Q: What does r2SCAN molecular dynamics give for the recoil ejection of HfCl from the surface of aminated monoclinic HfO2(001), with 3.8 bridging NH2 and 3.8 bridging OH per nm², then modified (added HCl: 1.9 per nm²) (one trajectory at a recoil energy of 25.11 eV, collective outward-normal kick to HfCl including bridging ligands, 6 Hf-O and 1 Cl-Hf surface bonds, Hf 3.18 Å below the highest atom, 1.06 nm² cell, 0 K, departing species defined as the kicked atoms and any ligands hanging on them, excluding any that split off) (remark: may be off, as the trajectory didn't conserve energy well)?
A: The inward force on the departing fragment at 11.8 fs is 7.48 eV/Å, the inward force on the departing fragment at 22.3 fs is 6.56 eV/Å, the inward force on the departing fragment at 35.8 fs is 6.30 eV/Å, the inward force on the departing fragment at 49.3 fs is 6.30 eV/Å, the inward force on the departing fragment at 64.3 fs is 5.71 eV/Å and the inward force on the departing fragment at 82.3 fs is 5.64 eV/Å.

Task: estimate the r²SCAN result for Cl diffusion along the Σ17 (410)[001] symmetric tilt grain boundary in fcc Cu (remark: this method missed its lab check).
Answer: ΔE for moving the solute from its most stable bulk Cu site to the segregation site (negative = downhill) -1.62 eV

Q: What does r²SCAN give for an O atom (bonded to 2 In and 1 Ga at 1.85 to 2.12 Å) in amorphous In-Ga-O with In:Ga = 2:1 (pristine, quenched model 4) (remark: such values missed their lab check; a learned potential made the glass)?
A: The ¹⁷O QCC (C_Q) is 5.58 MHz and the EFG asymmetry parameter η is 0.74.

Q: What does r2SCAN+rVV10 give for wurtzite AlN with Sr on 25% of the cation sites and Sn on 25% of the cation sites (stress-free, one quasi-random Al24Sr12Sn12N48 cell, lowest unconstrained path found for polarization reversal in 48 formula units)?
A: The V/N_cation at the transition state is 27.74 Å³, the (c/a)_TS is 1.603 and the calculated energy gap (at the transition state) is 0.7 eV.

Task: estimate the harmonic transition-state theory on RPBE//rev-vdW-DF2 result for the reaction TiF4* + Si* → TiF3* + SiF* on Si/Ti-terminated C54-TiSi2(131) (axes a < b < c).
Answer: log10(k_f/s⁻¹) at 200 °C, per site at unit coverages 2.9, log10(k_f/s⁻¹) at 300 °C, per site at unit coverages 4.6, log10(k_f/s⁻¹) at 400 °C, per site at unit coverages 5.9 and log10 k_b (s⁻¹ per site, unit coverages) at 300 °C 4.2

Task: estimate the RPBE + harmonic transition-state theory on rescaled r2SCAN geometries and vibrations result for diffusion of interstitial N in RuTi [Pm-3m] (p(NH₃) = p(H₂) = 1 bar, assuming a dilute solution and no compound formation) (remark: not checked against measurements).
Answer: log₁₀ of the permeability Φ (atoms m⁻¹ s⁻¹) at 100 °C -10.2 and log₁₀ of the permeability Φ (atoms m⁻¹ s⁻¹) at 400 °C 5.0

Task: estimate the DD-PBE0 on HSE06 geometries result for Cu on Y's site in cubic Y2O3 [Ia-3] (charge +2, spin 1, on the Y site with 6 O at a mean 2.28 Å, about C1 symmetry, nucleus: O with 3 Y at 2.30 to 2.36 Å, with the most spin, mean of 2 alike) (remark: a lower, rearranged state exists).
Answer: ¹⁷O Fermi contact term -22.3 MHz, ¹⁷O anisotropic hfi parameter (A∥ − a)/2 -63.7 MHz, nuclear quadrupole coupling constant of ¹⁷O -16.1 MHz and ∫(ρ↑ − ρ↓) dV over the atom's Voronoi cell 0.884 electrons

Q: What does r2SCAN+rVV10//rev-vdW-DF2 give for the reaction iPr-dad* + O* → CH3CH(CH3)NCHCHNC(CH3)CH3* + OH* on Ni(111) (iPr-dad: 1,4-diisopropyl-1,4-diazabutadiene) (remark: not checked against measurements)?
A: The reaction energy at infinite separation of the adsorbed species is -0.05 eV.